binary-encounter-Bethe (BEB) theory on Hartree-Fock orbitals with an ωB97M-V threshold predicts that gaseous Rh(Me-amd)(CO)2 (name: dicarbonyl(N,N'-dimethylacetamidinato)rhodium) (remark: not checked against measurements; Hartree-Fock's electronic state may differ from DFT's) has a maximum total electron-impact ionization cross section of 24.0 Å² and an electron energy at which the ionization cross section peaks of 84 eV.